DFT results

Calculations on the Ba$_3$Y$_2$O$_6$ (001) surface (space group I4/mmm) with the study of adsorption in HSE06 (starting from r²SCAN's structures) yield an adsorption energy of CO by HSE06 of -1.09 eV.
Calculations on the Cu$_2$ReCl$_6$ (0001) surface (space group R$\bar{3}$) (slab: large) with the study of adsorption in HSE06 (starting from r²SCAN+rVV10's structures) yield an adsorption energy of CO by HSE06 of -0.51 eV.
With the study of adsorption in HSE06 (starting from r²SCAN's structures), we obtain for the triclinic NiV$_2$O$_6$ (010) surface an adsorption energy of CO by HSE06 of -0.02 eV.
With the study of adsorption in HSE06 (starting from r²SCAN's structures), we obtain for the WZ AlAs (10$\bar{1}$0) surface (slab: large) an adsorption energy of CO by HSE06 of -0.45 eV.
Calculations on the Cu$_2$WO$_4$ (100) surface (space group C2) with the study of adsorption in HSE06 (starting from r²SCAN's structures) yield an adsorption energy of CO by HSE06 of -1.13 eV, an adsorption energy of H2O by HSE06 of -0.51 eV and an adsorption energy of CO less that of H2O by HSE06 of -0.62 eV.
With the study of adsorption in HSE06 (starting from r²SCAN+rVV10's structures), we obtain for the (211) surface of Mg4HfTi3N8 (space group P2/m) an adsorption energy of CO by HSE06 of -1.02 eV.
With the study of adsorption in HSE06 (starting from r²SCAN's structures), we obtain for the Al$_4$RhF$_{15}$ (11$\bar{2}$0) surface (space group R$\bar{3}$c) an adsorption energy of CO by HSE06 of -2.39 eV.
Calculations on the (11-1) surface of Mg2NiH4 (space group C2/c) (slab: large) with the study of adsorption in HSE06 (starting from r²SCAN's structures) yield an adsorption energy of CO by HSE06 of -0.37 eV.
With the study of adsorption in HSE06 (starting from r²SCAN's structures), we obtain for the AgScHfSe$_2$S$_2$ (110) surface (space group P4$_1$22) (slab: large) an adsorption energy of CO by HSE06 of -0.55 eV.
With the study of adsorption in HSE06 (starting from r²SCAN+rVV10's structures), we obtain for the YSc$_2$Ge$_6$SbTe$_{12}$ (110) surface (space group C2/m) (slab: large) an adsorption energy of CO by HSE06 of -0.58 eV.
Calculations on the AgCuMgSiS$_4$ (010) surface (space group Pc) with the study of adsorption in HSE06 (starting from r²SCAN's structures) yield an adsorption energy of CO by HSE06 of -0.44 eV.
With the study of adsorption in HSE06 (starting from r²SCAN's structures), we obtain for the (0001) surface of MnHfO3 (space group R-3) (slab: large) an adsorption energy of CO by HSE06 of -0.31 eV.
Calculations on the half-Heusler ZrPtSn (100) surface (slab: large) with the study of adsorption in HSE06 (starting from r²SCAN+rVV10's structures) yield an adsorption energy of CO by HSE06 of -1.42 eV.
With the study of adsorption in HSE06 (starting from r²SCAN's structures), we obtain for the CoScO$_3$ (121) surface (space group Pnma) (slab: large) an adsorption energy of CO by HSE06 of -1.50 eV.
With the study of adsorption in HSE06 (starting from r²SCAN+rVV10's structures), we obtain for the TlSc$_3$S$_5$ (100) surface (space group P2$_1$/m) an adsorption energy of CO by HSE06 of -0.42 eV.
With the study of adsorption in HSE06 (starting from r²SCAN's structures), we obtain for the (0001) surface of V3Ga2C2 (space group P63/mmc) an adsorption energy of CO by HSE06 of -0.50 eV.
Calculations on the Nb$_6$I$_{13}$F (010) surface (space group Aea2) (slab: large) with the study of adsorption in HSE06 (starting from r²SCAN+rVV10's structures) yield an adsorption energy of CO by HSE06 of -0.65 eV.
With the study of adsorption in HSE06 (starting from r²SCAN+rVV10's structures), we obtain for the (103) surface of BeGa2Se4 (space group I-42m) an adsorption energy of CO by HSE06 of -0.50 eV.
With the study of adsorption in HSE06 (starting from r²SCAN's structures), we obtain for the AgCuZnSiS$_4$ (010) surface (space group Pc) an adsorption energy of CO by HSE06 of -0.49 eV.
Calculations on the (011) surface of Pr2ZrS5 (space group Pnma) with the study of adsorption in HSE06 (starting from r²SCAN+rVV10's structures) yield an adsorption energy of CO by HSE06 of -0.37 eV.
Calculations on the BaSrTi$_2$O$_6$ (101) surface (space group P4/mmm) with the study of adsorption in HSE06 (starting from r²SCAN's structures) yield an adsorption energy of CO by HSE06 of -0.28 eV.
With the study of adsorption in HSE06 (starting from r²SCAN's structures), we obtain for the Al$_2$WO$_6$ (110) surface (space group P4$_2$/mnm) (slab: large) an adsorption energy of CO by HSE06 of -0.40 eV.
Calculations on the chalcopyrite BeSiAs$_2$ (100) surface (slab: large) with the study of adsorption in HSE06 (starting from r²SCAN's structures) yield an adsorption energy of CO by HSE06 of -0.99 eV.
Calculations on the LiAg$_3$Ti$_2$O$_6$ (100) surface (space group C2/m) (slab: large) with the study of adsorption in HSE06 (starting from r²SCAN's structures) yield an adsorption energy of CO by HSE06 of -0.34 eV.
Calculations on the K$_2$Sc$_3$Zr$_6$O$_6$N$_6$ (001) surface (space group Cm) with the study of adsorption in HSE06 (starting from r²SCAN's structures) (remark: on one of two sides that nearly tie) yield an adsorption energy of CO by HSE06 of -0.12 eV.
Calculations on the IrCu (001) surface (space group P4/nmm) with the study of adsorption in HSE06 (starting from r²SCAN's structures) yield an adsorption energy of CO by HSE06 of -0.91 eV.
Calculations on the (001) surface of CoScCrO4 (space group P4122) (slab: large) with the study of adsorption in HSE06 (starting from r²SCAN's structures) yield an adsorption energy of CO by HSE06 of -0.66 eV.
With the study of adsorption in HSE06 (starting from r²SCAN+rVV10's structures), we obtain for the BaHfSe$_3$ (101) surface (space group Pnma) an adsorption energy of CO by HSE06 of -0.19 eV.
Calculations on the LiCuHf$_2$N$_2$Se$_2$ (10$\bar{1}$) surface (space group P2/m) (slab: large) with the study of adsorption in HSE06 (starting from r²SCAN's structures) yield an adsorption energy of CO by HSE06 of -0.43 eV.
Calculations on the Ni$_5$OF$_8$ (100) surface (space group Immm) with the study of adsorption in HSE06 (starting from r²SCAN's structures) yield an adsorption energy of CO by HSE06 of -0.60 eV.
With the study of adsorption in HSE06 (starting from r²SCAN's structures), we obtain for the (011) surface of LiTaO3 (space group Pnma) an adsorption energy of CO by HSE06 of -0.32 eV.
With the study of adsorption in HSE06 (starting from r²SCAN+rVV10's structures), we obtain for the PdGaGeIrTe$_2$ (100) surface (space group P2$_1$/c) (slab: large) an adsorption energy of CO by HSE06 of -0.58 eV.